Simulation summary

Crystal, System, Method, Remark, Result
WH2(O)Cl2 + AlH3 → WH3(O)Cl + AlH2Cl (gas-phase ligand exchange), -, ωB97M-V//ωB97X-D3(BJ), not checked against measurements, ΔH_r(T = 298 K) -65.6 kJ mol⁻¹; ΔG_r at 1 bar and 100 °C -71.6 kJ mol⁻¹; ΔG_r at 1 bar and 200 °C -73.2 kJ mol⁻¹; ΔG_r at 1 bar and 300 °C -74.8 kJ mol⁻¹; ΔG_r at 1 bar and 400 °C -76.4 kJ mol⁻¹
gas-phase oxidative addition of HCl to Pt(CH2CHCH2)2 to form PtH(CH2CHCH2)2Cl, -, PBE0-D3(BJ)//ωB97X-D3(BJ), "the same calculation in ωB97M-V missed its lab check on transition metals' reaction enthalpies; a species has a lower, rearranged form", ΔH_r(T = 298 K) 13.0 kJ mol⁻¹
gas-phase abstraction reaction of Ta(CH3)3Cl2 with NH2 to give Ta(CH2)(CH3)2Cl2 and NH3, -, PW6B95-D3(BJ)//ωB97X-D3(BJ), the same calculation in ωB97M-V missed its lab check on transition metals' reaction enthalpies, ΔH_r(T = 298 K) -43.0 kJ mol⁻¹
InF3 + BCl3 → InClF2 + BCl2F (gas-phase ligand exchange), -, CCSD(T)//ωB97X-D3(BJ), not checked against measurements, ΔH_r(T = 298 K) -121.7 kJ mol⁻¹
protolytic elimination of HF from Pt(OH)F5 + H2O to form Pt(OH)2F4 in the gas phase, -, ωB97M-V//ωB97X-D3(BJ), this method missed its lab check on transition metals' reaction enthalpies; strong spin-orbit coupling is left out, ΔH_r(T = 298 K) -68.8 kJ mol⁻¹; ΔG_r at 1 bar and 100 °C -61.5 kJ mol⁻¹; ΔG_r at 1 bar and 200 °C -59.7 kJ mol⁻¹; ΔG_r at 1 bar and 300 °C -58.0 kJ mol⁻¹; ΔG_r at 1 bar and 400 °C -56.3 kJ mol⁻¹
gas-phase ligand exchange Ru(Me-amd)2(CO)2 + SiH(CH3)3 → RuH(Me-amd)(CO)2 + Si(CH3)3(N(C(CH3)(NCH3))(CH3)), "Me-amd: N,N'-dimethylacetamidinate", ωB97M-V//ωB97X-D3(BJ) (ωB97X-V for some structures), not checked against measurements, ΔH_r(T = 298 K) 7.4 kJ mol⁻¹; ΔG_r at 1 bar and 100 °C -0.2 kJ mol⁻¹; ΔG_r at 1 bar and 200 °C -2.7 kJ mol⁻¹; ΔG_r at 1 bar and 300 °C -5.4 kJ mol⁻¹; ΔG_r at 1 bar and 400 °C -8.2 kJ mol⁻¹
the gas-phase protolysis SiBr2I2 + HI → SiBrI3 + HBr, -, r²SCAN-D4//ωB97X-D3(BJ), -, ΔH_r(T = 298 K) 10.4 kJ mol⁻¹
the gas-phase oxidative addition RhCl(PF3) + GeH4 → RhH(GeH3)Cl(PF3), -, ωB97M-V//ωB97X-D3(BJ), this method missed its lab check on transition metals' reaction enthalpies, ΔH_r(T = 298 K) -159.3 kJ mol⁻¹; ΔG_r at 1 bar and 100 °C -103.9 kJ mol⁻¹; ΔG_r at 1 bar and 200 °C -88.8 kJ mol⁻¹; ΔG_r at 1 bar and 300 °C -73.9 kJ mol⁻¹; ΔG_r at 1 bar and 400 °C -59.1 kJ mol⁻¹
silylation channel of the gas-phase MoI4 + Si2H6 reaction leading to Mo(SiH3)I3 + SiH3I, -, ωB97M-V//ωB97X-D3(BJ), not checked against measurements, ΔH_r(T = 298 K) 12.3 kJ mol⁻¹; ΔG_r at 1 bar and 100 °C 6.1 kJ mol⁻¹; ΔG_r at 1 bar and 200 °C 4.2 kJ mol⁻¹; ΔG_r at 1 bar and 300 °C 2.4 kJ mol⁻¹; ΔG_r at 1 bar and 400 °C 0.5 kJ mol⁻¹
Rh(CH3)2Cl + Al(CH3)3 → Rh(CH3)3 + Al(CH3)2Cl (gas-phase ligand exchange), -, CCSD(T)//ωB97X-D3(BJ), not checked against measurements, ΔH_r(T = 298 K) -96.5 kJ mol⁻¹
WOCl4 + In(CH3)3 → WO(CH3)Cl3 + In(CH3)2Cl (gas-phase ligand exchange), -, ωB97M-V//ωB97X-D3(BJ), not checked against measurements, ΔH_r(T = 298 K) -65.3 kJ mol⁻¹; ΔG_r at 1 bar and 100 °C -65.9 kJ mol⁻¹; ΔG_r at 1 bar and 200 °C -66.5 kJ mol⁻¹; ΔG_r at 1 bar and 300 °C -67.0 kJ mol⁻¹; ΔG_r at 1 bar and 400 °C -67.6 kJ mol⁻¹
the gas-phase protolysis W(CH3O)F5 + CH3OH → W(CH3O)2F4 + HF, -, ωB97M-V//ωB97X-D3(BJ), this method missed its lab check on transition metals' reaction enthalpies, ΔH_r(T = 298 K) -4.7 kJ mol⁻¹; ΔG_r at 1 bar and 100 °C 8.7 kJ mol⁻¹; ΔG_r at 1 bar and 200 °C 12.2 kJ mol⁻¹; ΔG_r at 1 bar and 300 °C 15.5 kJ mol⁻¹; ΔG_r at 1 bar and 400 °C 18.8 kJ mol⁻¹
the gas-phase protolysis ScCp2Cl + HI → ScCp2I + HCl, -, r²SCAN-D4//ωB97X-D3(BJ), the same calculation in ωB97M-V missed its lab check on transition metals' reaction enthalpies, ΔH_r(T = 298 K) 4.7 kJ mol⁻¹
gas-phase abstraction reaction of SiH(CH3)3 with NH2 to give SiH(CH2)(CH3)2 and NH3, -, PBE0-D3(BJ)//ωB97X-D3(BJ), -, ΔH_r(T = 298 K) -23.7 kJ mol⁻¹
gas-phase abstraction Sc(N(CH3)2)3 + CH3 → Sc(CH3NCH2)(N(CH3)2)2 + CH4, -, r²SCAN-D4//ωB97X-D3(BJ), the same calculation in ωB97M-V missed its lab check on transition metals' reaction enthalpies, ΔH_r(T = 298 K) -96.7 kJ mol⁻¹
the gas-phase protolysis RuCp2 + HBr → RuCpBr + CpH, -, PBE0-D3(BJ)//ωB97X-D3(BJ), the same calculation in ωB97M-V missed its lab check on transition metals' reaction enthalpies, ΔH_r(T = 298 K) 178.1 kJ mol⁻¹